First-principles data

| crystal | symmetry | functional | result |
|---|---|---|---|
| CuNi2(SeO3)2Cl2 | No. 12 | r2SCAN+U+rVV10 | energy above hull (E_hull) 28 meV atom⁻¹; D_calc 4.58 g cm⁻³ |
| Na3Mg2SbO6 | No. 12 | r2SCAN | pressure derivative of the band gap 61.7 meV/GPa; computed slope of Eg versus the natural logarithm of volume -6.54 eV; computed aV (lowest direct gap) -5.95 eV; hydrostatic bulk modulus 106 GPa |
| Rb2BO3 | No. 194 | r2SCAN | effective mass of electrons 9.00 m₀ |
| Ti2AgC | No. 166 | r2SCAN | net spin moment 0.1 Bohr magnetons per atom |
| Ni3IrGa2 | No. 10 | r2SCAN | electron occupation of the 4p subshell per gallium atom 2.4; gallium 4p band centre (filled states only, Fermi level at zero) -4.76 eV |
| ScNiAl3 | No. 62 | r2SCAN | bulk elastic modulus 108 GPa |
| FeC6H2O4N2·2H2O | No. 2 | r2SCAN+rVV10 | Neel temperature 24 K; mean-field critical temperature 51 K; Weiss constant θ -43 K; magnon band width 7.0 meV; fastest spin-wave speed 6.3 km s⁻¹; slowest magnon speed 1.2 km s⁻¹ |
| Ba14Ir3Au6 | No. 156 | r2SCAN | formation energy per atom -0.5 eV per atom |